{"formula": "MgNiH3", "sg": "Pm-3m", "xc": "DFT-PBEsol", "ρ(300 K) [μΩ·cm]": 9.7}
{"formula": "BaAg2Bi2", "sg": "P4/nmm", "xc": "DFT-r2SCAN", "ΔEf [eV atom⁻¹]": -0.47}
{"formula": "CsAgO", "sg": "I4/mmm", "xc": "r2SCAN+rVV10", "ΔEf [eV atom⁻¹]": -0.89}
{"formula": "KNa4Cl5", "sg": "R-3m", "xc": "r2SCAN+rVV10", "average volume per atom [A^3/atom]": 23.1}
{"formula": "Na2CdSn", "sg": "P63/mmc", "xc": "DFT-r2SCAN", "elastic shear modulus [GPa]": 21, "E [GPa]": 49}
{"formula": "Mg3BiSb", "sg": "P3m1", "xc": "DFT-HSE06", "computed min. direct gap [eV]": 0.99}
{"formula": "mixed-valence perovskite CsAuCl3", "case": "gap: HSE06, wavelength: 589, thickness: 30", "xc": "r2SCAN with independent particles and HSE06's gap, at long wavelengths", "static refractive index in the independent-particle approximation": 2.59, "Δn(ω→0) in the IPA": 1.024}
{"formula": "BeUO4", "sg": "I41/amd", "xc": "DFT-r2SCAN", "magnetic moment per atom [Bohr magnetons per atom]": 0.00}
{"formula": "orthorhombic Pd2Sn", "xc": "DFT-r2SCAN", "ΔEf [eV atom⁻¹]": -0.53}
{"formula": "CsTlTi2O5", "sg": "Cm", "xc": "DFT-r2SCAN", "calculated density [g/cm³]": 5.44, "E_coh [eV atom⁻¹]": 5.61}
{"formula": "ZrTi3As2", "sg": "I4/mmm", "case": "pair: Ti Zr", "xc": "a learned potential", "lowest two-atom swap energy from a machine-learned potential (MLIP-relaxed cells, no DFT relaxation) [eV]": -0.05, "MLIP energy of the most stable alternative ordering relative to the crystal (smallest cells, or any cell if clearly below the crystal, relaxed with the MLIP but not DFT) [meV atom⁻¹]": -11}
{"formula": "SrSiTeO6", "sg": "P312", "xc": "DFT-r2SCAN", "calculated density [g/cm³]": 4.88, "formation energy with respect to competing phases [meV atom⁻¹]": 9, "E_coh [eV atom⁻¹]": 5.17}